| crystal | symmetry | case | theory | relative energy vs. the R-3m ordering with 43% heteroatomic pairs [meV atom⁻¹] |
|---|---|---|---|---|
| Pb4Sn3Se7 | No. 166 | R-3m-ordered, unlike-pair fraction 29% | LDA | -0.518 |